Simulation summary

We ran PBE+D3 on rhombohedral Ba2HgB2O6 in #166 and found that its formation energy from the elements is -2.27 eV/atom.
We ran PBE on tetragonal HfWO5 (hafnium tungsten oxide) in #107 (remark: doubtful) and found that its formation energy from the elements is -2.60 eV/atom.
We ran PBE+D3(BJ) on monoclinic MgSiO3 in #12 (remark: doubtful: it includes the strain energy of another functional's geometry) and found that its formation energy from the elements is -2.68 eV/atom. In the lab, MgSiO3 (enstatite, Pbca) shows a formation enthalpy of -1546.8 kJ/mol (298 K).
When PbZnSe2 in R-3m is calculated with RPBE (remark: doubtful: it includes the strain energy of another functional's geometry), the formation energy from the elements is -0.41 eV/atom.